DFT results

Formula, Symmetry, System, Method, Remark, Result
PdSn4, C2/m, -, rev-vdW-DF2, -, electronic density of states near the Fermi level (within about 0.4 eV) 0.444 states/eV per atom
Co₆Si₄Zr, "P6̄m2, #187", "neutral V_Co (12-fold site), 33-atom cell", r2SCAN, -, electronic density of states near the Fermi level (within about 0.4 eV) 0.593 states/eV per atom
CuGa₂PtSr, "P4/nmm, #129", "Zn_Ga (5-fold site), 12.5% Zn", TM, -, electronic density of states near the Fermi level (within about 0.4 eV) 0.478 states/eV per atom
C₅Nb₄Ta, "R3̄m, #166", -, r2SCAN, -, electronic density of states near the Fermi level (within about 0.4 eV) 0.344 states/eV per atom
Sc6C2PSe3, P-1, "neutral Sc vacancy (next to 2 C, 1 P and 3 Se), 36-atom cell", PBEsol, -, electronic density of states near the Fermi level (within about 0.4 eV) 0.156 states/eV per atom
NbS₅TeW₂, "Cm, #8", "As_S (site 2 of 5), 10% As", HSE06+D3(BJ), -, electronic density of states near the Fermi level (within about 0.4 eV) 0.318 states/eV per atom
Cu₂Si, "P6̄2m, #189", "neutral V_Cu (12-fold site), 27-atom cell", r2SCAN+D4, -, electronic density of states near the Fermi level (within about 0.4 eV) 0.245 states/eV per atom
Zn₃Zr, "P6₃/mmc, #194", "Sc_Zr, 1 in 6", r2SCAN, -, electronic density of states near the Fermi level (within about 0.4 eV) 0.381 states/eV per atom
In4Ga2As3Sb3, Pm, -, HSE06, -, electronic density of states near the Fermi level (within about 0.4 eV) 0.040 states/eV per atom
Al₄Ca₂PdPt₃, "P4̄m2, #115", "Au_Pt (4-fold site), 1 in 12", r2SCAN, -, electronic density of states near the Fermi level (within about 0.4 eV) 0.462 states/eV per atom
CoIr₂Zn, "Cm, #8", -, PBEsol, -, electronic density of states near the Fermi level (within about 0.4 eV) 0.946 states/eV per atom; degree of spin polarisation around EF -18.92 %; maximum local spin moment 1.701 Bohr magnetons
Co4Ni, I4/m, -, HSE06, doubtful: the cell isn't fully relaxed, electronic density of states near the Fermi level (within about 0.4 eV) 0.400 states/eV per atom; degree of spin polarisation around EF -48.67 %; maximum local spin moment 2.071 Bohr magnetons
Pd₃Sn₄, "P1̄, #2", -, optB88-vdW, -, electronic density of states near the Fermi level (within about 0.4 eV) 0.403 states/eV per atom
Ba₂F₂Fe₂OS₂, "I4/mmm, #139", -, HSE06, -, electronic density of states near the Fermi level (within about 0.4 eV) 0.000 states/eV per atom; maximum local spin moment 3.518 Bohr magnetons
AgPtSc, "P4/nmm, #129", "neutral V_Ag, 24-atom cell", r2SCAN, -, electronic density of states near the Fermi level (within about 0.4 eV) 0.509 states/eV per atom
GaMg₃Ni₂, "Fd3̄m, #227", "Si_Ga, 1 in 4", HSE06, -, electronic density of states near the Fermi level (within about 0.4 eV) 0.333 states/eV per atom